First-principles data

Q: What does DFT-PBEsol give for a neutral Nb-site vacancy in orthorhombic La3NbO7 (space group Cmcm, #63) (44-atom cell, μi = μi(pure element))?
A: The formation energy E_f is 17.1 eV.

Task: estimate the hybrid DFT (HSE06) result for a neutral Ti-site vacancy (site 2 of 6) in monoclinic Ti6PtNiSi8 (space group Pm, #6) (32-atom cell, μi = μi(pure element)) (remark: doubtful: it includes the strain energy of another functional's geometry).
Answer: formation energy E_f 2.9 eV